First-principles data

According to SevenNet-l3i5 (machine-learned potential), rhombohedral Hf₃Zr₂O₄N in R3m has a minimum optical phonon frequency ω_min at the Γ point (imaginary modes negative) of 42.95 cm^-1.